DFT results

Formula, Symmetry, System, Method, Remark, Result
Mg₄Au₅Cu, P4/mmm, "Li_Mg (8-fold site), substitution level 1/16", DFT-PBEsol, -, substitution energy 0.12 eV
Cd₃AlGa₂As₃Se₃, Cm, -, DFT-r2SCAN, -, density 5.242 g/cm³; mean distance to the nearest neighbour 2.495 Å; lattice constant a 7.132 Å; lattice constant b 12.35 Å; lattice constant c 7.338 Å; β of the conventional cell 108.9 °
Ti3Fe2Pd, P4/mmm, -, DFT-PBEsol, -, calculated band gap 0.00 eV
Ta₇Mo, Pmmm, "Nb_Ta (site 4 of 5), substitution level 1/28", DFT-r2SCAN, -, density of states within about 0.4 eV of the Fermi level 1.110 states/eV per atom
PbMgSnSe₃, C2, -, DFT-r2SCAN, -, median energy of the optical transitions 3.123 eV
Mg₂Ag₃Cd₃, P-6m2, "Vac_Cd×, 24-atom supercell, referenced to the pure elements", r2SCAN+D3(BJ), doubtful: it includes the strain energy of another functional's geometry, defect formation energy 0.91 eV
A15 V₃Co, -, "Au_Co, substitution level 1/8", MACE-MPA-0 (machine-learned potential), -, substitution energy 0.94 eV
disilicon carbide, Cm, -, DFT-r2SCAN, -, lattice constant a 14.69 Å; lattice constant b 3.272 Å; lattice constant c 7.292 Å
CoPt7Ni6, C2/m, -, DFT-PBEsol, -, density of states within about 0.4 eV of the Fermi level 1.421 states/eV per atom; spin polarisation near the Fermi level -36.79 %; largest spin moment on one atom 1.976 μB
H₆AlO₄Br, C2/c, "S_Br, substitution level 1/4", DFT-HSE06, -, calculated widest gap near the Fermi level 3.038 eV; calculated gap between filled and empty levels 2.162 eV; net spin moment of the cell 1 μB; largest spin moment on one atom 0.607 μB
Zr₂V₃Pt, P6₃/mmc, -, DFT-PBEsol, without LO-TO splitting, top optical phonon 319 cm⁻¹
Pt₄CoNiCu₈, P2/m, -, PET-OMat-S (machine-learned potential), -, volume 13.0 Å³ per atom
NbPdZn₂, P4/mmm, "(110) surface, 4.1-Å-thick slab", PET-MAD-S 1.6 (machine-learned potential), -, surface energy 1.66 J/m²
β-vanadium pentoxide, P2₁/m, "Sc_V (4-fold site), substitution level 1/8", rVV10, -, net spin moment of the cell 2 μB; largest spin moment on one atom 0.474 μB
Ruddlesden-Popper barium orthostannate, -, "Si_Sn, substitution level 1/5", DFT-HSE06, -, lattice constant a 4.088 Å; lattice constant c 13.24 Å; mean distance from the doped site to its 6 nearest neighbours 1.860 Å; change in volume per atom -3.244 %
LaCoNi, P-6m2, "Ni_Co×, cell size N_atoms = 24", DFT-PBEsol, -, mean outward shift of the defect site's first shell of neighbours 0.019 Å; largest shift of a host atom 0.019 Å
In6AlP5Sb2, P1, "Ge substituting for Sb (site 1 of 2), 1 in 4", r2SCAN+D3(BJ), doubtful, net spin moment of the cell 0.317 μB; largest spin moment on one atom 0.082 μB
MnNiSe₂, P-3m1, -, DFT-r2SCAN, -, volume 18.6 Å³ per atom
Ti2C, Fd-3m, -, DFT (LDA), -, density of states within about 0.4 eV of the Fermi level 0.525 states/eV per atom
MgCu₃Zn₂, P6₃/mmc, -, DFT-PBEsol, -, energy of formation -0.09 eV per atom
cesium uranate, I4/mmm, "Nb_U, substitution level 1/5", PBEsol+U, -, net spin moment of the cell 0.997 μB; largest spin moment on one atom 0.146 μB
CuAl2-type diiron boride, -, "Pb_Fe, substitution level 1/16", r2SCAN+rVV10, -, density of states within about 0.4 eV of the Fermi level 0.499 states/eV per atom; spin polarisation near the Fermi level -42.54 %; net spin moment of the cell 33.84 μB; largest spin moment on one atom 2.613 μB
HfZr₅RuS, P1, -, PET-OMat-S (machine-learned potential), -, transverse speed of sound in a polycrystal 2.394 km/s; elastic Debye temperature 289.1 K
K₂PbZrSe₄, P2/m, "Sr_K (site 1 of 2), substitution level 1/8", DFT-HSE06, doubtful: it includes the strain energy of another functional's geometry, substitution energy -0.32 eV